Q: What does vdW-DF3-opt1 give for the Cd4S3Te (010) surface (#8) (8.5-Å-thick slab)?
A: The ionisation energy is 5.9 eV.

Q: What does vdW-DF2 give for the (010) surface of SnGe5 (P21/m) (8.2 Å film, hydrogen-capped)?
A: The ionisation energy is 4.8 eV.